formula & space group & functional & T_c (isotropic Migdal–Eliashberg) [K] \\
\hline
Li2PdH2 & I4/mmm & isotropic Eliashberg theory in r2SCAN & 0.0 \\
CaLaSb & I4/mmm, no. 139 & isotropic Eliashberg theory in PBEsol & 0.0 \\
Li2CuAl & R-3m, no. 166 & isotropic Eliashberg theory in PBEsol & 0.0 \\
SrGaGe & P3m1, no. 156 & isotropic Eliashberg theory in PBEsol & 7.6 \\